DFT results

| Compound | Symmetry | System | Functional | Remark | Result |
|---|---|---|---|---|---|
| Ru(0001)-(1×1)-H with H in all fcc hollows | - | C atom (in C6H12; bonded to 2 H and 2 C; one of 2 alike) of reacted 3-hexyne (turned into C6H11 (with H from the slab, on H and Ru)), surface coverage 0.99 nm⁻² | PBEsol ΔSCF on r²SCAN+rVV10 geometries | not checked against measurements; other products may be lower | core-level C 1s binding-energy shift (relative to C bonded to 2 H and 2 C in gaseous hexyne, after adding the adsorbate-free surface's work function) -2.02 eV |
| CHNH_ads → HCN_ads + H_ads on silicon-terminated NiSi₂(111) | - | - | harmonic transition-state theory on RPBE//rev-vdW-DF2 | - | lg(k_fwd/s⁻¹) at 200 °C -2.7; lg(k_fwd/s⁻¹) at 300 °C 0.0; lg(k_fwd/s⁻¹) at 400 °C 1.9; log10(k_rev/s⁻¹) at 300 °C, per site at unit coverages 0.9 |
| HfO₂ in the tetragonal P42/nmc structure with La replacing 6.25% of the cations, charge-balanced by vacancies on 1.56% of the O sites | - | zero stress, one Hf₃₀La₂O₆₃ special quasirandom structure (SQS) | DFT-LDA | the same calculation in r2SCAN+rVV10 missed its lab check; the tetragonal cell is distorted, and is tetragonal only on average | energy relative to the polar orthorhombic Pca2_1 phase 21.4 meV per formula unit |
| zinc-blende InP | F-43m | interstitial F, charge -1, no free-carrier scattering, 1e20 defects/cm³ | PBEsol (partly with r²SCAN force constants) + T-matrix and Boltzmann transport | the same calculation in r2SCAN missed its lab check on dopants that give free carriers; the defect's scattering is probably a little low | κ_lat at 300 K with defect-induced IFC changes alone (defect mass set to zero) 30.7 W/m·K |
| Mo(110) surface with a 1/2 ML (2×1) oxygen overlayer in threefold sites | - | Cl atom (in BCl2; bonded to B, and to Mo of the surface) of reacted BCl3 (split into BCl2 (on Mo and O) and Cl (on Mo)), surface coverage 0.89 nm⁻² | RPBE ΔSCF on r²SCAN+rVV10 geometries | its lab check passed, but had no case like this; other products may be lower | Cl 2p3/2 BE (vs. EF, one-point calibration to experiment) 200.20 eV |
| isolated Y atom on substrate-free 1H-WS₂ single layer with two side-by-side through-thickness S divacancies | - | - | HSE06+rVV10 on r²SCAN+rVV10 geometries | not checked against measurements; a trap on the path costs more to leave | penetration barrier through the sheet from the landing site 3.54 eV |
| CCHO + O → CCO + OH reaction with all species adsorbed on Ir(211) | - | - | rev-vdW-DF2 | not checked against measurements | reaction energy E_rxn, non-interacting separate adsorbates 0.08 eV |
| amorphous In-Zn mixed oxide with a molar In-to-Zn ratio of 1:3 | - | 12 O atoms (those within 4 Å of the defect) at an O vacancy (charge 0; the missing O was bonded to 3 In and 1 Zn; nearest metals In at 2.0 Å, In at 2.0 Å, In at 2.7 Å, Zn at 2.7 Å and Zn at 2.9 Å) | DFT (r2SCAN) | not checked against measurements; a learned potential made the glass; it may ionize in a larger cell | mean O 1s ΔBE (initial state, same atoms, defective minus defect-free) 0.04 eV |